Ag(111) + 4.6 Br/nm² (adsorbed on the bare surface), A = 0.86 nm² per surface cell
functional: r2SCAN+rVV10
remark: from a provisional projection
mean ICOHP per Br–Ag bond for Br adsorbed in an fcc hollow and coordinated to 3 Ag: -0.93 eV
ICOBI_avg(Br–Ag) for fcc-hollow Br adatoms each bound to 3 Ag: 0.16